| crystal | space group | functional | mean distance from the Au site to its 7 nearest neighbours [Å] |
|---|---|---|---|
| monoclinic Au$_2$HfSe$_3$ | C2/m, monoclinic | HSE | 2.879 |